* low-density a-InGaZnO4 (ρ = 4.75 g/cm³), Ga atom (bonded to 4 O; 2.78 Å from the defect) at interstitial H (charge -1; as H on metal; nearest metals In at 1.8 Å, Ga at 2.8 Å, In at 3.1 Å, In at 3.1 Å and Zn at 3.2 Å): HSE06 on r²SCAN geometries (remark: such values missed their lab check; a learned potential made the glass; usually not the lowest form at this charge) ⁷¹Ga quadrupolar coupling constant C_Q 6.5 MHz
* Mg at the coincidence interface of Cu(111) with two sheets of graphene, one solute atom per 0.66 nm², matched at 12:13 surface cells, rotated by 16.1°, graphene strained by -1.5% and -1.5%: r²SCAN+rVV10 (remark: the same calculation in r2SCAN missed its lab check; an idealized interface, with no sites tried inside the graphene) Rice–Wang ΔW_sep per solute atom (solute on the graphene fracture surface, < 0 if embrittling) 2.11 eV, change in the work of separation per area (solute on the graphene fracture surface) 0.51 J/m²
* gaseous Ni(CO)2(PH3), name: dicarbonyl(phosphine)nickel: ωB97X-D3(BJ) zero-point vibrational energy 1.178 eV
* conversion of adsorbed RuF5 and adsorbed boron into adsorbed RuF4 and adsorbed BF on Ru(0001): rev-vdW-DF2 (remark: this method puts whole depositions too far uphill) reaction energy for separately adsorbed reactants and products -1.69 eV
* CCHCHCHCCH2CH2CHO_ads on rhodium (111): rev-vdW-DF2 (remark: this method missed its lab check; some starts fell apart, so it may be short-lived) reaction energy to form it from the gases CH4, H2O and H2 7.03 eV
* zinc-blende AlAs (F-43m), Si on As's site, charge -1: r2SCAN meta-GGA Si off-site displacement Δr 0.00 Å
* second transition state for Ge–Si bond cleavage by aqueous F⁻ in the SiGe cluster model Ge(GeH3)2(OH)-SiH3, 3 further explicit waters, etchant at 1 mol/L, direct path with no adduct; at this point: H transfer: ωB97M-V/SMD//B3LYP-D4 charge of the central Ge in Knizia's intrinsic atomic orbital scheme 0.95 e, intrinsic atomic orbital (IAO) charge of the departing silicon -0.02 e
* tetragonal (P42/nmc) ZrO2 with Sc on 6.25% of the cation sites and Mo on 3.12% of the cation sites, stress-free, one quasi-random Zr29Sc2MoO64 cell: r2SCAN meta-GGA (remark: the same calculation in r2SCAN+rVV10 missed its lab check) one third of the trace of the static dielectric tensor at fixed strain 47.8, lowest principal static dielectric constant at constant strain 19.5, middle eigenvalue of the static dielectric tensor at fixed strain 60.9, highest principal static k value at fixed strain 63.1
* clean Si(001)-2×1 at an in-plane strain of −1.5%, reaction In (adatom) + Si (top layer) → In (top layer) + Si (adatom) (incorporation of an adatom), periodic surface cell, 2.29 nm²: rev-vdW-DF2//r²SCAN+rVV10 (remark: not checked against measurements) incorporation energy (negative if favorable) 0.72 eV
* RuSi (Pm-3m), interstitial chlorine (Cl_i) diffusion, p(HCl) = p(H2) = 1 bar, assuming a dilute solution and no compound formation: r²SCAN+rVV10 + harmonic transition-state theory on rescaled r²SCAN geometries and vibrations (remark: not checked against measurements; the small cell strains the interstitial, raising its energy; the small cell strains the saddle, raising its energy) base-10 logarithm of the permeability in atoms per meter per second at 100 °C -125.5, base-10 logarithm of the permeability in atoms per meter per second at 400 °C -61.9, base-10 logarithm of the permeability in atoms per meter per second at 800 °C -32.3
* gas-phase bond fission of SiF2ClBr yielding SiF2Br + Cl: r²SCAN-D4//ωB97X-D3(BJ) (remark: not checked against measurements) D_0 4.74 eV
* Al (Fm-3m), Zr on Al's site at the coherent twin boundary on (111): PBEsol on rescaled r²SCAN geometries (VASP) (remark: not checked against measurements; the reference site may not be converged) segregation energy at the site closest to the fault plane (negative = bound) -0.056 eV
* gas-phase reaction WCl5 + cyclo[NHSiH2NHSiH2] → W(NHSiH2NHSiH2Cl)Cl4, second reactant: a molecular model of a silazane ring of two Si; surface modeled: silicon nitride: ωB97X-D3(BJ) (remark: a structure keeps a stray imaginary mode) Si–N bond length (reacting bond, second reactant) 1.73 Å, Mayer's bond order for the reacting silicon-nitrogen bond in the second-listed reactant 1.05, Si Hirshfeld charge (reaction site, second reactant) 0.42 e
* otherwise clean Si(001)-2×1, reaction PH* → P* + H* (decomposition of an adsorbed fragment; the group's H moves to a surface Si atom that is bonded to its site) bridging neighbouring atoms of two dimers in one row (Si and Si), 2.36 nm² cell: RPBE//r²SCAN+rVV10 (remark: not checked against measurements; the surface rearranged as it relaxed) reaction energy to the product, at the best site found -0.98 eV
* the reaction AlHI* → AlH* + I* on Al/Co-terminated CoAl(110): harmonic transition-state theory on optB88-vdW//rev-vdW-DF2 (remark: the same calculation in rev-vdW-DF2 missed its lab check on barriers) log10 of the forward rate constant in s⁻¹ at 200 °C 6.2, log10 of the forward rate constant in s⁻¹ at 300 °C 7.3, log10 of the forward rate constant in s⁻¹ at 400 °C 8.0, base-10 logarithm of the per-site reverse rate constant in s⁻¹ at 300 °C and unit coverages 6.9
* gaseous V(SH)2⁺, cation of: bis(sulfanyl)vanadium: ωB97M-V//ωB97X-D3(BJ) 2S+1 (ground state) 3
* In-Ga-Zn oxide (amorphous, 5:1:6 metal atomic ratio), O atom (bonded to 1 In, 1 Ga and 1 Zn; 3.61 Å from the defect) at interstitial H (charge -1; as a hydroxyl; nearest metals Zn at 2.1 Å, In at 2.4 Å, Zn at 2.5 Å, Zn at 2.6 Å and Zn at 2.9 Å): LAK on r²SCAN geometries (remark: such values missed their lab check; a learned potential made the glass; the structure isn't a minimum in HSE06; it may ionize in a larger cell; metals trap two of the electrons, and in HSE06 such forms are almost never as stable as charge +1; includes a lasting rearrangement of the glass) ¹⁷O quadrupole coupling constant (C_Q) 4.89 MHz
* WO(C2H4)F3* dissociation into WOF3* and C2H4* on W(110): rev-vdW-DF2 W-C bond length in the transition state (breaking bond) 3.25 Å, magnitude of the TS imaginary frequency with the slab atoms held fixed 288 1/cm, q_ads(TS), net Bader charge -2.06 e, ZPE(TS) − ZPE(reactant state) -0.05 eV
* gas-phase reaction ZnMe2 + HF → ZnMeF + CH4: PBE0-D3(BJ) (remark: not checked against measurements; the barrier from the reactants' complex may be much higher) one-step barrier height in enthalpy at 298 K with respect to the free reactants 28.8 kJ mol⁻¹, activation entropy ΔS‡ at 298 K and 1 bar, elementary step, referenced to the isolated reactants -121 J/(mol K)
* In-Ga-Zn oxide (amorphous, 1:3:6 metal atomic ratio), O atom (neighbours Ga at 1.82 Å (which has 4 O), Zn at 1.90 Å (4 O), Ga at 2.06 Å (5 O)), pristine, quenched model 3, 1 eV broadening, energies calibrated against the measured ZnO peak: r²SCAN with a full core hole (remark: such values missed their lab check; a learned potential made the glass) oxygen K-edge photoabsorption onset (defined by σ reaching 0.25 Mb) 531.93 eV, center of mass of the O K-edge XAS spectrum between 528 and 548 eV 538.77 eV, X-ray absorption peak energy E_p (O K edge, 1st of 4 peaks) 533.8 eV, energy of the 2nd of 4 peaks in the O K-edge XANES 537.5 eV, energy of the 3rd of 4 peaks in the O K-edge XAS spectrum 539.6 eV, energy position of peak 4 of 4 in the O K-edge X-ray absorption near-edge structure 545.1 eV
* Au (Fm-3m), [110] tensile deformation with full transverse and shear relaxation: DFT (PBEsol) (remark: so low a stress is rough, and there may be a later peak) true tensile stress at 1% strain 0.60 GPa, true tensile stress at 2.5% strain 1.15 GPa, true tensile stress at 3.8% strain 1.32 GPa, true tensile stress at 4.4% strain 1.35 GPa, true tensile stress at 5% strain 1.36 GPa, true tensile stress at 6.2% strain 1.34 GPa
* Si₂Ge≡Si• centre near the HfO2/SiO2/Si0.5Ge0.5(001) interface, Si0.5Ge0.5 pseudomorphically strained to Si, 0.6 Å beneath interface 1 in Si0.5Ge0.5, upper (001) Si0.5Ge0.5–SiO2 interface: HSE06 hybrid DFT (remark: one site in one model; one charge is only metastable; this method failed its lab check on Si and SiC; includes rebonding) trap energy E_T − E_v in Si0.5Ge0.5 band-edge reference, vertical transition +1 → 0 0.27 eV, Franck-Condon relaxation energy in charge state 0 after the vertical transition from +1 0.48 eV, mass-weighted distortion ΔQ (+1/0) 5.3 amu^½ Å
* Mo_Te–V_Te complex with both defects in the same Te plane of free-standing monolayer 2H-MoTe2: r²SCAN+rVV10 (remark: such values missed their lab check) E(+/2+) - E_VBM -0.50 eV, E_CBM - E(+/2+) 1.67 eV, ε(+2/+1) vs. vacuum -5.58 eV, E(2-/-) - E_VBM 1.52 eV, E_CBM - E(2-/-) -0.35 eV, ε(-1/-2) vs. vacuum -3.55 eV
* Te-doped Si3Ge (P-4m2, 6.25% of Ge sites substituted, 7.5×10²⁰ cm⁻³), ordered alloy, neutral dopants in a periodic supercell, undoped r2SCAN lattice parameters, without SOC: TASK on r²SCAN geometries (remark: the same calculation in HSE06 missed its lab check; the sampled k-points may miss some valleys) optical mass of the pristine host at the same free-electron density with compensating jellium 0.451 m0, unscreened plasma energy E_p of the undoped host with an equal conduction-electron density on a uniform positive background 2.15 eV